First-principles data

With B2GP-PLYP-D3(BJ)//ωB97X-D3(BJ), we obtain for gaseous Co(NH2)(cod)⁺ (quartet, cation of: amido(1,5-cyclooctadiene)cobalt) (remark: the doublet is spin-contaminated, so the true gap may differ much) a doublet-state electronic energy with respect to the quartet state of 0.41 eV.